Relaxed structures from a DFT study of Cl on Sb's site in Al4Sb3As (P-43m)

They can include metastable forms and reference structures, such as a clean host or a free molecule. Learned potentials proposed many of the starting structures, and made any amorphous part.

A periodic cell (Al24As6ClSb17, charge +2), relaxed in r2SCAN+rVV10 with forces of up to 0.12 eV/Å left:
48
Lattice="-6.0351 -6.0351 6.0351 -6.0351 6.0351 6.0351 -6.0351 0 -12.0703" pbc="T T T"
Sb -8.992 0.033 -9.08
Al -7.471 1.393 -7.407
Al -10.628 4.569 -7.448
As -12.012 0.034 -6.075
As -12.077 -6.016 -6.002
Sb -9.076 -2.991 -6.011
As -5.986 -0.003 -6.016
Sb -9.009 3.032 -6.024
Al -10.553 -4.656 -4.592
Al -7.458 -1.455 -4.581
Al -10.609 1.459 -4.574
Al -13.506 4.559 -4.592
Al -4.58 1.445 -4.532
Sb -9.09 -0.055 -3.033
Sb -15.08 0.001 -2.955
Sb -2.999 -0.008 -2.994
Sb -12.064 3.019 -3.003
Sb -6.057 2.991 -2.979
Cl -11.954 -3.177 -2.834
Al -10.598 -1.478 -1.394
Al -4.576 -1.457 -1.438
Al -7.511 1.403 -1.422
Al -13.503 1.457 -1.417
Al -10.609 4.546 -1.414
Sb -9.053 -3.066 0.016
As -12.089 -0.041 -0.008
As -6.025 -0.008 0.002
Sb -9.041 2.993 0.025
Al -7.484 -1.439 1.428
Al -10.606 1.41 1.446
Al -7.482 4.597 1.444
Al -13.507 -1.444 1.489
Al -4.609 1.451 1.469
Sb -6.011 -3.006 2.984
Sb -9.055 -0.037 3.025
Sb -12.044 3.007 3.004
Sb -6.04 3.037 3.023
Sb -15.083 -0.007 3.085
Al -4.557 -1.435 4.547
Al -7.433 -4.58 4.559
Al -10.625 -1.463 4.607
Al -13.469 1.456 4.599
Al -7.497 1.458 4.56
Sb -9.031 -3.075 6.033
As -12.056 -0.008 6.044
Sb -9.045 3.007 6.037
Al -7.669 -1.21 7.248
Al -10.605 1.434 7.473

A periodic cell (Al24As6ClSb17), relaxed in r2SCAN+rVV10 with forces of up to 0.10 eV/Å left:
48
Lattice="-6.0351 -6.0351 6.0351 -6.0351 6.0351 6.0351 -6.0351 0 -12.0703" pbc="T T T"
Al -7.516 1.143 -7.42
Sb -8.853 3.061 -6.145
As -5.996 -0.097 -5.954
As -12.022 0.096 -6.001
Sb -9.23 -2.973 -5.905
Al -10.491 1.548 -4.662
Al -10.57 -4.888 -4.625
Al -7.527 -1.461 -4.509
Al -13.021 -1.207 -4.063
Cl -12.059 -4.06 -3.002
Sb -6.055 -3.04 -2.993
Sb -9.022 0.102 -3.013
Sb -3.006 0.07 -3.008
Sb -12.061 2.984 -3.005
Al -11.114 -1.206 -1.966
Al -16.593 -1.461 -1.503
Al -4.604 -1.408 -1.483
Al -7.55 -4.558 -1.419
Al -13.631 1.545 -1.351
Al -7.433 1.493 -1.415
Al -10.602 4.517 -1.415
Sb -9.328 -2.879 -0.295
As -6.007 0.024 0.011
As -12.096 0.094 -0.017
Sb -9.007 3.025 0.069
Al -7.62 -1.454 1.301
Al -10.581 -4.523 1.4
Al -4.498 1.481 1.441
Al -13.36 -1.458 1.462
Al -10.613 1.453 1.469
Al -7.443 4.63 1.5
Sb -6.153 -2.997 2.947
Sb -15.013 -0.129 3.044
Sb -3.073 -0.128 3.012
Sb -9.042 -0.011 3.026
Sb -5.997 2.998 3.013
Sb -11.932 -2.995 3.105
Al -4.726 -1.46 4.592
Al -7.471 1.453 4.584
Al -7.5 -4.525 4.654
Al -10.466 -1.45 4.749
As -12.076 0.024 6.043
Sb -9.075 3.025 5.986
As -6.054 5.939 5.978
Sb -8.757 -2.877 6.346
Al -10.651 1.494 7.468
Al -7.481 4.517 7.473
Sb -9.068 0.102 9.066

A periodic cell (Al24As6ClSb17, charge +1, atomic moments summing to 0.3 μB), relaxed in r2SCAN+rVV10 with forces of up to 0.15 eV/Å left:
48
Lattice="-6.0351 -6.0351 6.0351 -6.0351 6.0351 6.0351 -6.0351 0 -12.0703" pbc="T T T"
Al -7.485 1.259 -7.451
As -12.014 0.069 -6.06
Sb -8.925 3.035 -6.095
Sb -9.157 -3 -5.957
As -6.001 -0.049 -5.994
Al -10.598 -4.777 -4.604
Al -7.495 -1.468 -4.556
Al -10.557 1.501 -4.623
Al -4.575 1.47 -4.578
Al -13.4 -1.277 -4.506
Cl -12.063 -3.694 -3.006
Sb -6.038 -3.015 -2.993
Sb -15.091 0.048 -2.982
Sb -9.03 0.047 -3.038
Sb -3.008 0.024 -3.006
Sb -12.06 3.006 -3.008
Al -16.623 -1.47 -1.461
Al -10.718 -1.275 -1.507
Al -4.587 -1.426 -1.448
Al -13.563 1.5 -1.394
Al -7.459 1.461 -1.419
Al -10.607 4.537 -1.417
Sb -9.167 -2.972 -0.102
As -6.018 0.012 0.015
As -12.104 0.071 0.045
Sb -9.025 3.011 0.04
Al -7.531 -1.444 1.394
Al -13.455 -1.452 1.484
Al -10.602 1.464 1.49
Al -4.558 1.468 1.453
Al -7.465 4.611 1.467
Sb -6.072 -3.01 2.981
Sb -3.023 -0.055 2.995
Sb -9.044 -0.017 3.029
Sb -6.016 3.021 3.013
Sb -12.013 -3.009 3.07
Sb -15.064 -0.056 3.061
Al -7.474 -4.564 4.597
Al -4.63 -1.454 4.57
Al -13.528 1.466 4.603
Al -7.483 1.462 4.567
Al -10.557 -1.446 4.662
As -12.068 0.011 6.041
Sb -9.059 3.013 6.013
As -6.05 5.984 6.012
Sb -8.916 -2.972 6.158
Al -10.626 1.462 7.471
Al -7.479 4.538 7.472

A periodic cell (Al24As6ClSb17, charge -2), relaxed in r2SCAN+rVV10 with forces of up to 0.16 eV/Å left:
48
Lattice="-6.0351 -6.0351 6.0351 -6.0351 6.0351 6.0351 -6.0351 0 -12.0703" pbc="T T T"
Al -7.492 -1.391 -10.576
Sb -8.855 0.202 -8.902
Al -7.046 1.954 -7.323
Sb -9.102 -2.935 -6.029
As -12.06 0.047 -6.018
As -6.038 0.04 -5.977
Sb -9.069 3.04 -5.96
Al -10.442 -4.917 -4.897
Al -4.512 1.468 -4.591
Al -7.556 -1.358 -4.525
Al -10.595 1.433 -4.545
Al -13.091 -1.289 -4.111
Cl -12.139 -4.001 -3.875
Sb -6.063 -3.012 -3.049
Sb -2.971 0.042 -2.978
Sb -12.099 3.008 -3.004
Sb -6.006 2.983 -2.97
Sb -9.282 -0.172 -2.895
Al -11.631 -1.776 -1.796
Al -4.599 -1.444 -1.475
Al -7.561 1.367 -1.494
Al -7.541 -4.504 -1.396
Al -13.603 1.499 -1.412
Al -10.684 4.587 -1.402
Sb -9.257 -2.911 -0.171
As -12.176 0.006 -0.01
As -6.024 0.002 -0.016
Sb -9.058 3.014 0.001
Al -7.578 -1.464 1.354
Al -10.666 1.421 1.412
Al -4.461 1.406 1.422
Al -13.518 -1.433 1.519
Al -7.473 4.596 1.459
Sb -6.034 2.915 2.929
Sb -6.053 -2.926 2.995
Sb -9.092 -0.005 3.019
Sb -15.093 -0.018 3.082
Al -4.554 -1.315 4.54
Al -4.556 4.447 4.473
Al -7.447 -4.512 4.641
Al -7.499 1.449 4.602
Al -10.562 -1.493 4.683
As -6.027 5.847 5.843
As -12.09 0.022 6.028
Sb -9.065 3.05 6.056
Sb -8.851 -2.882 6.253
Al -10.671 1.483 7.489
Sb -9.112 0.048 9.054

A periodic cell (Al24As6ClSb17, charge -1, atomic moments summing to 0.3 μB), relaxed in r2SCAN+rVV10 with forces of up to 0.12 eV/Å left:
48
Lattice="-6.0351 -6.0351 6.0351 -6.0351 6.0351 6.0351 -6.0351 0 -12.0703" pbc="T T T"
Al -7.513 1.16 -7.421
Sb -8.858 3.07 -6.139
As -6.002 -0.095 -5.956
As -12.051 0.139 -6.024
Sb -9.229 -2.964 -5.909
Al -10.499 1.537 -4.658
Al -10.561 -4.89 -4.634
Al -7.536 -1.449 -4.494
Al -12.96 -1.281 -4.107
Cl -12.057 -4.11 -3.017
Sb -6.042 -3.006 -2.978
Sb -15.059 0.069 -3.027
Sb -9.084 0.054 -2.987
Sb -3.003 0.063 -3.011
Sb -12.06 2.991 -3.005
Al -11.191 -1.306 -1.897
Al -4.605 -1.387 -1.46
Al -7.524 -4.532 -1.4
Al -13.627 1.542 -1.352
Al -7.457 1.472 -1.444
Al -10.599 4.527 -1.421
Sb -9.289 -2.879 -0.278
As -6.021 0.033 0.017
As -12.077 0.141 0.011
Sb -9 3.026 0.055
Al -7.593 -1.481 1.321
Al -10.567 -4.526 1.39
Al -13.356 -1.432 1.441
Al -4.516 1.499 1.425
Al -10.608 1.485 1.495
Al -7.44 4.642 1.473
Sb -6.125 -3.002 2.984
Sb -3.085 -0.11 3.013
Sb -9.044 -0.022 3.027
Sb -6.008 3.024 2.991
Sb -11.958 -3.011 3.068
Sb -14.995 -0.111 3.051
Al -4.73 -1.43 4.618
Al -7.479 1.483 4.557
Al -7.505 -4.532 4.66
Al -10.488 -1.486 4.735
As -12.057 0.027 6.036
Sb -9.084 3.031 5.995
As -6.047 5.931 5.975
Sb -8.782 -2.883 6.329
Al -10.636 1.482 7.491
Al -7.486 4.526 7.479
Al -10.553 -1.455 10.548

A periodic cell (Al24As6ClSb17, charge +2), relaxed in r2SCAN+rVV10:
48
Lattice="-6.0351 -6.0351 6.0351 -6.0351 6.0351 6.0351 -6.0351 0 -12.0703" pbc="T T T"
Al -7.685 1.213 -7.232
Sb -9.069 -3.004 -6.032
As -12.03 -0.016 -6.027
As -6.013 -0.035 -5.965
Sb -9.039 3.064 -5.995
Al -10.651 -4.575 -4.641
Al -10.637 1.456 -4.568
Al -13.494 4.559 -4.593
Al -7.481 -1.511 -4.533
Al -4.633 1.467 -4.502
Cl -12.064 -3.034 -3.392
Sb -15.009 -0.072 -2.996
Sb -9.057 0 -3.028
Sb -3.035 -0.005 -3
Sb -12.072 3.02 -2.993
Sb -6.029 -3.025 -2.948
Sb -6.065 3.044 -2.946
Al -4.578 -1.439 -1.402
Al -7.492 1.44 -1.396
Al -13.524 1.452 -1.437
Al -10.624 4.565 -1.421
Al -10.437 -1.208 -1.174
Sb -9.079 -3.064 0.045
As -6.038 -0.004 0.032
As -0.016 0.007 0.001
Sb -9.057 3.018 0.031
As -12.121 0.046 0.082
Al -7.47 -1.458 1.474
Al -13.549 -1.409 1.542
Al -10.6 1.472 1.517
Al -4.615 1.477 1.466
Al -7.489 4.587 1.477
Sb -6.004 -3.052 3.012
Sb -9.044 -0.025 3.044
Sb -2.999 0.002 2.975
Sb -15.17 0.073 3.068
Sb -6.048 3.017 3.055
Al -7.485 -4.592 4.569
Al -10.61 -1.437 4.638
Al -4.582 -1.448 4.563
Al -13.506 1.436 4.627
Al -7.489 1.429 4.611
Al -4.588 4.589 4.589
Sb -9.031 -3.047 6.049
As -12.068 -0.011 6.076
Sb -9.045 3.004 6.054
Al -7.442 -1.48 7.427
Al -10.571 1.402 7.497

A periodic cell (Al24As6ClSb17, charge +2), relaxed in r2SCAN+rVV10 with forces of up to 0.12 eV/Å left:
48
Lattice="-6.0351 -6.0351 6.0351 -6.0351 6.0351 6.0351 -6.0351 0 -12.0703" pbc="T T T"
Al -10.628 4.579 -7.456
Al -7.498 1.394 -7.442
Sb -9.073 -2.991 -6.02
As -12.024 -0.013 -6.029
As -5.994 0.016 -6.04
Sb -9.007 3.04 -6.033
Al -10.578 -4.65 -4.62
Al -7.454 -1.451 -4.595
Al -10.608 1.458 -4.588
Al -4.596 1.451 -4.537
Cl -12.068 -3.139 -3.006
Sb -15.063 -0.021 -2.968
Sb -9.059 -0.022 -3.046
Sb -3.007 -0.008 -3.008
Sb -12.059 3.019 -3.01
Sb -6.044 3.012 -2.971
Al -4.573 -1.451 -1.436
Al -7.493 1.422 -1.416
Al -13.509 1.459 -1.428
Al -10.61 4.553 -1.42
Al -10.536 -1.365 -1.338
Sb -9.062 -3.071 0.006
As -12.095 -0.007 0.017
As -6.029 -0.012 0.004
As -0.021 0.013 0.018
Sb -9.04 3.001 0.022
Al -7.481 -1.45 1.43
Al -13.512 -1.438 1.495
Al -10.594 1.43 1.465
Al -4.616 1.451 1.462
Al -7.476 4.583 1.458
Sb -6.008 -3.022 2.988
Sb -9.044 -0.039 3.027
Sb -2.98 0.014 2.98
Sb -12.048 3.019 3.01
Sb -6.041 3.015 3.046
Sb -15.103 0.011 3.073
Al -7.454 -4.582 4.557
Al -10.606 -1.451 4.625
Al -4.57 -1.438 4.558
Al -7.492 1.425 4.596
Al -13.471 1.452 4.592
Sb -9.026 -3.071 6.05
As -12.06 -0.012 6.05
Sb -9.047 3 6.034
Al -7.547 -1.374 7.399
Al -10.594 1.42 7.472
Al -7.474 4.554 7.474

A periodic cell (Al24As6ClSb17, charge +1, atomic moments summing to 0.3 μB), relaxed in r2SCAN+rVV10 with forces of up to 0.14 eV/Å left:
48
Lattice="-6.0351 -6.0351 6.0351 -6.0351 6.0351 6.0351 -6.0351 0 -12.0703" pbc="T T T"
Al -7.588 1.31 -7.371
Sb -9.07 -3 -6.056
As -12.011 -0.02 -6.044
As -6.014 -0.007 -6.024
Sb -9.012 3.063 -6.044
Al -10.639 -4.659 -4.736
Al -7.507 -1.447 -4.562
Al -10.574 1.435 -4.585
Al -4.594 1.496 -4.584
Cl -12.228 -3.314 -3.545
Sb -6.042 -2.991 -2.992
Sb -14.997 -0.064 -3.023
Sb -9.097 -0.045 -2.984
Sb -3.041 -0.002 -3.048
Sb -12.061 3.006 -3.038
Sb -6.068 3.034 -3.006
Al -7.502 1.428 -1.453
Al -10.628 4.566 -1.454
Al -10.775 -1.398 -1.397
Al -4.591 -1.431 -1.443
Al -13.5 1.449 -1.435
Sb -9.111 -2.979 -0.041
As -6.039 0.001 -0.005
Sb -9.046 3.019 -0.008
As -12.078 0.095 0.09
Al -7.487 -1.468 1.418
Al -4.602 1.459 1.42
Al -7.487 4.592 1.432
Al -13.523 -1.375 1.484
Al -10.596 1.501 1.503
Sb -2.995 -0.004 2.949
Sb -6.005 -3.047 2.975
Sb -9.036 -0.019 3.011
Sb -15.162 0.059 3.03
Sb -6.049 2.995 2.999
Al -7.485 -4.598 4.521
Al -4.578 -1.456 4.531
Al -4.576 4.551 4.527
Al -10.63 -1.435 4.574
Al -7.481 1.417 4.588
Al -13.539 1.482 4.598
Sb -9.046 -3.043 5.99
As -12.078 0.003 6.022
Sb -9.052 3.002 6.01
As -6.056 5.989 5.952
Al -7.461 -1.481 7.382
Al -7.462 4.546 7.442
Al -10.575 1.398 7.46

A periodic cell (Al24As6ClSb17, charge +1, atomic moments summing to 0.3 μB), relaxed in r2SCAN+rVV10 with forces of up to 0.15 eV/Å left:
48
Lattice="-6.0351 -6.0351 6.0351 -6.0351 6.0351 6.0351 -6.0351 0 -12.0703" pbc="T T T"
Al -7.376 1.29 -7.505
Al -10.583 4.549 -7.489
Sb -8.941 2.978 -6.116
Sb -9.153 -3.014 -5.985
As -6.037 -0.087 -5.959
Al -10.632 -4.74 -4.605
Al -4.621 1.442 -4.569
Al -10.586 1.5 -4.626
Al -7.517 -1.503 -4.539
Cl -11.971 -2.412 -3.177
Sb -15.095 0.028 -3.002
Sb -3.027 0.005 -3.02
Sb -9.036 0.056 -3.038
Sb -12.074 3.016 -3.02
Al -4.593 -1.448 -1.456
Al -10.619 -1.295 -1.45
Al -13.561 1.494 -1.428
Al -7.468 1.465 -1.427
Al -10.639 4.548 -1.412
Sb -9.158 -3.031 -0.074
As -12.116 0.03 0.004
As -6.031 -0.001 -0.003
Sb -9.047 3.009 0.019
Al -7.53 -1.457 1.391
Al -13.526 -1.459 1.452
Al -10.62 1.45 1.462
Al -4.582 1.448 1.454
Al -7.485 4.596 1.451
Sb -12.058 -2.998 3.047
Sb -6.066 -3.02 2.973
Sb -9.051 -0.016 3.009
Sb -3.021 -0.02 3.007
Sb -12.08 2.993 3.042
Sb -6.026 3.03 3.001
Sb -15.107 -0.026 3.068
Al -4.621 -1.454 4.55
Al -7.491 1.469 4.547
Al -7.479 -4.586 4.56
Al -10.577 -1.454 4.625
Al -13.517 1.44 4.602
As -12.067 -0.011 6.04
As -6.002 0.057 5.992
Sb -9.059 3.012 6.011
As -6.069 5.989 6.002
Sb -8.964 -3.021 6.1
Al -7.466 -1.284 7.439
Al -10.625 1.456 7.46
Al -7.505 4.559 7.478

A periodic cell (Al24As6ClSb17), relaxed in r2SCAN+rVV10 with forces of up to 0.15 eV/Å left:
48
Lattice="-6.0351 -6.0351 6.0351 -6.0351 6.0351 6.0351 -6.0351 0 -12.0703" pbc="T T T"
Sb -8.874 0.15 -9.14
Al -10.44 -1.366 -7.587
Al -7.544 1.4 -7.197
Sb -9.037 -3.044 -6.106
As -6.064 -0.076 -5.913
Sb -9.136 3.043 -5.932
Al -11.16 -4.041 -4.804
Al -13.043 -1.959 -4.843
Al -13.43 4.605 -4.652
Al -10.686 1.387 -4.556
Al -7.523 -1.565 -4.527
Al -4.654 1.455 -4.512
Sb -14.782 -0.323 -3.183
Sb -3.051 -0.06 -3.053
Sb -9.176 -0.142 -2.978
Sb -12.093 3.01 -3.003
Sb -6.18 3.044 -3.008
Cl -11.975 -3.11 -1.966
Al -13.545 1.355 -1.513
Al -10.648 4.646 -1.483
Al -4.574 -1.474 -1.406
Al -7.553 1.373 -1.441
Al -10.602 -1.418 -1.103
As -6.019 -0.002 0.016
Sb -9.088 3.027 -0.045
As -12.156 0.036 0.114
Sb -8.989 -3.049 0.166
Al -4.554 1.505 1.394
Al -7.485 4.553 1.409
Al -7.366 -1.477 1.522
Al -10.621 1.483 1.478
Al -13.72 -1.312 1.57
Sb -15.407 0.297 2.934
Sb -5.86 -3.079 3.012
Sb -9.031 -0.013 3.003
Sb -6.025 3.016 3.002
Sb -12.08 2.977 3.104
Al -7.491 -4.624 4.475
Al -10.668 -1.445 4.544
Al -13.612 1.411 4.592
Al -7.457 1.428 4.579
Sb -9.053 -3.03 5.899
As -5.96 -0.052 5.941
As -12.081 -0.01 6.022
Sb -9.01 2.996 6.057
Al -10.465 1.286 7.487
Al -10.543 -1.431 10.542
As -12.046 0.027 11.958

A periodic cell (Al24As6ClSb17, charge -1, atomic moments summing to 0.3 μB), relaxed in r2SCAN+rVV10 with forces of up to 0.30 eV/Å left:
48
Lattice="-6.0351 -6.0351 6.0351 -6.0351 6.0351 6.0351 -6.0351 0 -12.0703" pbc="T T T"
Sb -9.028 -0.106 -9.026
Al -6.955 1.285 -7.95
Al -10.63 -1.523 -7.449
Al -10.549 4.487 -7.435
Sb -8.758 2.857 -6.315
As -6.059 -0.149 -6.047
Sb -9.382 -3.179 -5.773
Al -10.525 1.574 -4.729
Al -7.596 -1.553 -4.642
Al -4.655 1.372 -4.634
Al -11.201 -4.734 -4.097
Cl -12.02 -1.935 -3.12
Sb -8.982 0.111 -3.087
Sb -6.107 -3.034 -3.009
Sb -3.03 -0.002 -3.026
Sb -12.087 2.955 -3.031
Al -4.612 -1.479 -1.479
Al -10.578 -1.127 -1.403
Al -7.417 1.45 -1.437
Al -10.599 4.472 -1.425
Al -13.653 1.579 -1.331
Sb -9.196 -3.056 -0.139
As -6.024 -0.043 -0.001
As -12.152 0.073 0.049
Sb -9.028 2.939 0.043
Al -13.545 -1.529 1.399
Al -7.565 -1.506 1.369
Al -10.657 1.445 1.5
Al -4.548 1.364 1.491
Al -7.484 4.564 1.453
Sb -12.022 -3.021 3.023
Sb -6.104 -3.029 2.994
Sb -15.14 -0.108 2.977
Sb -9.066 -0.049 3
Sb -5.988 3.014 2.98
Al -13.574 1.356 4.525
Al -7.48 1.458 4.491
Al -7.446 -4.657 4.622
Al -10.556 -1.501 4.649
As -5.999 0.094 5.946
As -12.1 -0.041 6.014
Sb -9.102 2.936 5.969
As -6.043 5.898 6.041
Sb -8.93 -3.044 6.158
Al -7.523 -1.13 7.439
Al -7.538 4.477 7.438
Al -10.698 1.441 7.459
Sb -9.136 0.092 9.11

A periodic cell (Al48As12ClSb35, charge +2), relaxed in r2SCAN+rVV10:
96
Lattice="6.0351 12.0703 6.0351 6.0351 6.0351 -12.0703 -6.0351 12.0703 -6.0351" pbc="T T T"
Sb 2.94 18.164 -15.082
Al 1.45 16.617 -13.531
Al 4.591 25.592 -13.509
As 0.016 12.061 -12.061
Sb 3.033 15.082 -12.068
As 6.02 18.114 -12.079
Sb 3 21.076 -12.053
As 6.026 24.129 -12.077
As 0.039 18.053 -12.025
Al 4.607 10.606 -10.714
Al 1.494 13.476 -10.622
Al 7.456 13.554 -10.631
Al -1.451 16.596 -10.583
Al 4.583 16.67 -10.627
Al 1.428 19.55 -10.562
Al 4.59 22.702 -10.61
Cl 6.035 9.051 -9.472
Sb 6.035 21.118 -9.051
Sb 6.037 27.134 -9.058
Sb 3.098 12.008 -9.039
Sb 0.035 15.041 -9.031
Sb 6.031 15.111 -9.05
Sb 3.02 18.099 -9.04
Sb -0.001 21.122 -9.011
Sb 3.02 24.137 -9.04
Al 1.431 10.623 -7.499
Al -1.461 13.496 -7.48
Al 4.587 13.554 -7.488
Al 1.443 16.656 -7.472
Al 7.483 16.674 -7.48
Al 4.585 19.559 -7.475
Al 1.456 22.698 -7.46
Al 7.488 22.701 -7.489
Al 4.6 25.575 -7.473
Al 4.381 7.224 -7.234
Al 7.688 10.878 -7.231
As 12.041 18.113 -6.056
Sb 9.061 21.093 -6.056
As 0.009 6.05 -6.041
Sb 3.042 9.107 -6.024
As -0.002 12.067 -6.031
As 6.003 12.12 -5.983
Sb -3.027 15.115 -6.049
Sb 3.013 15.091 -6.026
Sb 9.05 15.095 -6.045
As -0.005 18.103 -6.025
As 6.036 18.11 -6.031
Sb 3.017 21.12 -6.026
Sb 3.022 27.145 -6.039
Al -4.615 13.531 -4.678
Al 1.439 7.494 -4.587
Al -1.494 10.652 -4.594
Al 1.449 13.514 -4.59
Al -1.429 16.64 -4.586
Al 10.651 16.626 -4.601
Al 4.586 16.667 -4.586
Al 1.447 19.555 -4.579
Al 7.463 19.573 -4.59
Al 4.587 22.693 -4.591
Al 4.607 10.629 -4.523
Al 7.511 13.562 -4.54
Sb 9.062 18.091 -3.068
Sb 3.028 6.046 -3.033
Sb -0.021 9.082 -3.026
Sb 3.012 12.083 -3.006
Sb 0.012 15.088 -3.018
Sb 6.028 15.111 -3.004
Sb 3.017 18.109 -3.017
Sb -0.013 21.124 -3.021
Sb 6.024 21.124 -3.015
Sb 3.011 24.137 -3.027
Al 1.45 4.592 -1.491
Al -1.453 7.477 -1.464
Al -1.441 13.522 -1.472
Al 1.45 22.689 -1.457
Al 4.576 7.474 -1.429
Al 1.438 10.63 -1.448
Al 4.591 13.524 -1.438
Al 1.455 16.66 -1.448
Al 7.489 16.659 -1.431
Al 4.58 19.556 -1.446
As 0.026 6.03 -0.015
Sb 3.008 9.057 -0.007
As 6.031 12.069 0.001
Sb 3.017 15.093 -0.003
Sb 3.006 21.124 -0.001
Al 4.582 10.622 1.441
Al 1.441 13.527 1.434
Al 7.478 13.512 1.441
Al 4.593 16.662 1.432
Al 1.448 19.539 1.438
Sb 3.008 6.05 2.973
Sb 3 12.064 2.994
Sb 6.034 15.09 2.998
Sb 3.022 18.099 3.005
Al 4.577 13.511 4.534

A periodic cell (Al48As12ClSb35), relaxed in r2SCAN+rVV10:
96
Lattice="6.0351 12.0703 6.0351 6.0351 6.0351 -12.0703 -6.0351 12.0703 -6.0351" pbc="T T T"
Sb 3.03 12.048 -15.067
Al 1.457 16.588 -13.509
Al 4.49 19.644 -13.509
Al 4.578 25.584 -13.523
Sb 2.726 21.286 -12.359
As 5.982 18.175 -12.091
As 6.007 24.123 -12.08
Sb 3.034 15.066 -12.046
As 0.032 18.009 -12.007
Sb 3.29 9.208 -11.789
Al 1.456 19.635 -10.704
Al 4.46 22.653 -10.739
Al 1.427 13.506 -10.614
Al -1.457 16.599 -10.573
Al 4.582 16.694 -10.63
Al 7.455 19.585 -10.617
Al 7.476 25.539 -10.615
Al 5.078 10.841 -10.113
Sb 6.022 15.123 -9.061
Sb 3.004 18.176 -9.104
Sb 6.024 21.184 -9.061
Sb 2.994 24.131 -9.087
Sb 6.031 27.123 -9.058
Cl 6.037 7.984 -9.048
Sb 0.01 9.052 -9.049
Sb 3.008 12.124 -9.021
Sb -0.018 15.053 -8.997
Sb 9.045 18.179 -9.02
Al 6.973 10.85 -8.01
Al 1.461 10.631 -7.496
Al 4.503 13.635 -7.451
Al 1.414 16.737 -7.525
Al 7.47 16.694 -7.495
Al 4.595 19.583 -7.506
Al 1.432 22.705 -7.49
Al 4.585 25.543 -7.497
Al 4.541 7.181 -7.434
Al -1.501 13.503 -7.421
Al 10.599 19.627 -7.41
Al 7.595 22.646 -7.378
Sb 3.113 9.028 -6.132
As 5.966 12.145 -6.086
Sb 9.021 15.079 -6.069
As -0.049 18.134 -6.059
As 0.012 6.027 -6.037
As 0.007 12.059 -6.024
Sb 2.973 15.223 -6.023
As 6.07 18.173 -6.036
Sb 3.01 21.134 -6.046
As 6.047 24.115 -6.036
Sb 3.026 27.128 -6.034
Sb -3.126 15.065 -5.942
Al 1.514 7.465 -4.627
Al -1.405 10.565 -4.598
Al 4.595 10.652 -4.631
Al -4.55 13.217 -4.639
Al 7.458 13.514 -4.621
Al 1.437 13.57 -4.612
Al 10.603 16.59 -4.602
Al -1.481 16.68 -4.59
Al 4.604 16.733 -4.583
Al 1.428 19.558 -4.614
Al 7.562 19.632 -4.604
Al 4.59 22.689 -4.582
Sb 2.998 12.093 -3.072
Sb 8.979 18.005 -3.052
Sb 0.001 3.024 -3.001
Sb 3.027 6.022 -2.997
Sb 0.051 9.021 -3.034
Sb 6.027 9.079 -3.047
Sb -2.952 11.971 -2.985
Sb -0.032 15.104 -3.029
Sb 6.003 15.079 -3.049
Sb 2.999 18.135 -3.017
Sb -0.03 21.113 -3.049
Sb 3.012 24.133 -3.01
Al 4.562 7.545 -1.46
Al 1.405 10.701 -1.483
Al 4.561 13.521 -1.469
Al 1.433 16.663 -1.464
Al 1.456 22.628 -1.487
Al 1.422 4.609 -1.417
Al -1.428 7.474 -1.443
Al 7.442 16.593 -1.435
Al 4.594 19.548 -1.449
As -0.039 24.044 -0.065
As 0.05 6.104 0.034
Sb 3.027 9.189 -0.039
As 6.032 12.101 -0.008
Sb 3.007 15.098 -0.011
Sb 3.014 21.09 0.01
Al 1.506 7.601 1.399
Al 4.593 16.654 1.448
Al 4.587 10.697 1.469
Al 7.477 13.521 1.46
Sb 3.008 6.101 2.972
